{"compound": "Sn3MgO4", "space_group": "Cm, #8", "method": "SevenNet-l3i5 (machine-learned potential)", "remark": "without LO-TO splitting", "top zone-centre optical mode [cm⁻¹]": 538}
{"compound": "SnSiO4", "space_group": "F222, #22", "system": "(001)-plane biaxial strain: -1%", "method": "HSE06@PBE", "computed band gap E_g [eV]": 4.21}